Calculated properties

With DFT (r2SCAN), we obtain for Hf3TiO8 [I-42m, #121] a self-trapped hole level depth of 1.71 eV and a stabilisation energy of the self-trapped hole relative to the delocalised hole of 0.514 eV. Calculations on Ag2GeO3 [P212121, #19] with DFT (r2SCAN) yield a self-trapped hole level depth of 0.46 eV and a stabilisation energy of the self-trapped hole relative to the delocalised hole of 0.04 eV. With DFT (r2SCAN), we obtain for Ag2ZnSiO4 [Pc, #7] a self-trapped hole level depth of 1.32 eV and a stabilisation energy of the self-trapped hole relative to the delocalised hole of 0.53 eV. With DFT (r2SCAN), we obtain for Mg3MoO6 [R3] a self-trapped hole level depth of 2.09 eV, a stabilisation energy of the self-trapped hole relative to the delocalised hole of 0.90 eV and a STH level depth on oxygen of 2.09 eV.